{"compound": "In2Al2PAs3", "space_group": "P3m1", "method": "PET-OMAD-S (machine-learned potential)", "energy of formation [eV per atom]": -0.30}
{"compound": "ZnP2", "space_group": "Pna21", "experiment": "ZnP2 (tetragonal, P41212): formation enthalpy -101.7 kJ/mol (298 K)", "method": "DFT-PBEsol", "energy of formation [eV per atom]": -0.25}